With r²SCAN+rVV10, we obtain for Sc(0001) bonded to β-YF3-structured YF3(010) (remark: this method failed a lab check: a work of adhesion's change between two substrates) an ideal work of separation of 0.960 J/m^2, a metal–substrate work of adhesion W_a (not exceeding 2σ_metal) of 0.958 J/m^2 and a Young's contact angle of 111 degrees.

With HSE06 with spin–orbit coupling, we obtain for GaSb/ZnTe on GaSb(110) (remark: this method failed a lab check: barrier for electrons) a conduction band step from the first layer to the second layer of 0.578 eV. When the interface of GaSb with ZnTe is measured, the conduction band offset is 1.25 eV (in size, crystalline ZnTe on GaSb(110), photoemission).